Computed values

PBEsol gives Ta diffusion in bulk Rh (remark: the same calculation in r2SCAN missed its lab check) an activation enthalpy of diffusion, including any defect formation enthalpy of 4.05 eV.